| Crystal | Symmetry | System | Theory | Remark | Result |
|---|---|---|---|---|---|
| K5CoSeO2 | P4/mmm, no. 123 | Sb_Se center, sublattice concentration 1/4 | HSE06 hybrid DFT | doubtful: the result may owe much to the strain of another method's geometry | calculated largest gap near E_F 1.744 eV; calculated E_gap (HOMO-LUMO) 0.200 eV |
| Nb3VGa2C2 (11-20) | P3m1, no. 156 | d_slab = 6.1 Å | HSE06 hybrid DFT | - | D(E) averaged from about 0.2 eV below to about 0.2 eV above E_F 0.477 states/eV per atom |
| 2H-NbS2 | - | Sr_Nb center, sublattice concentration 1/8 | r2SCAN+D3(BJ) | - | lattice constant a 3.432 Å; c-axis length 11.80 Å; average bond length at the dopant site (6 nearest neighbors) 2.727 Å; relative change in volume per atom 4.692 % |
| WCoPt | Imm2 | (110) surface, 10.9 Å film | DFT (PBEsol) | - | electron work function 5.22 eV |
| HfRh3B | Pm-3m | - | PBE0+SOC | - | calculated largest gap near E_F 0.678 eV; calculated E_gap (HOMO-LUMO) 0.678 eV |
| Ti3MoNi4Si4 | Pm, no. 6 | neutral Ti_Ni center (site 1 of 4), cell size N_atoms = 24 | r2SCAN meta-GGA | - | D(E) averaged from about 0.4 eV below to about 0.4 eV above E_F 0.617 states/eV per atom |
| NbPdSi (010) | Pnma, no. 62 | d_slab = 9.4 Å | DFT (PBEsol) | - | γ_surf 2.60 J/m^2 |
| Au3Al3SeS5 | Cm | - | HISS | - | Hill-averaged shear modulus G_H 33.77 GPa; Young's modulus E in the Hill approximation 89.86 GPa; highest zone-center phonon frequency of the computed cell 476.3 cm-1; ΔH_mix relative to AuAlS2 (R-3m) and AuAlSe2 (R-3m) 8.276 meV atom⁻¹; Voigt-Reuss-Hill Poisson ratio ν_VRH 0.330; v_L (polycrystal) 4.571 km/s |